Calculations on P at the (114)[1$\bar{1}$0] Σ9 STGB of fcc Cu (substituting for Cu, 3.69 solute atoms per nm²) with PBEsol + Landauer transport (remark: the same calculation in r2SCAN missed its lab check on pure metals' clean boundaries; a lower structure may exist; may not be converged) yield a change in specific resistance relative to the clean grain boundary of 0.248 fΩ m², an ASR (area-specific resistance) of 0.366 fΩ m², an average reflection probability R of 29.3 % and a Landauer conductance per unit cross-sectional area of 0.8019 ×10¹⁵ S/m².
With LAK + Landauer transport, we obtain for H at the Σ5 (310)[001] symmetric tilt grain boundary in bcc W (interstitial, 1.26 solute atoms per nm²) (remark: the same calculation in r2SCAN missed its lab check on pure metals' clean boundaries; may not be converged) a change in specific resistance relative to the clean grain boundary of 0 fΩ m², an ASR (area-specific resistance) of 1.28 fΩ m², an average reflection probability R of 49.6 % and a Landauer conductance per unit cross-sectional area of 0.3859 ×10¹⁵ S/m².
With PBEsol + Landauer transport, we obtain for oxygen at the (001) twist boundary (Σ5) of fcc iridium (substituting for Ir, 2.71 solute atoms per nm²) (remark: the same calculation in r2SCAN missed its lab check on pure metals' clean boundaries; may not be converged) a change in specific resistance relative to the clean grain boundary of 0.181 fΩ m², an ASR (area-specific resistance) of 0.782 fΩ m², an average reflection probability R of 61.5 % and a Landauer conductance per unit cross-sectional area of 0.7857 ×10¹⁵ S/m².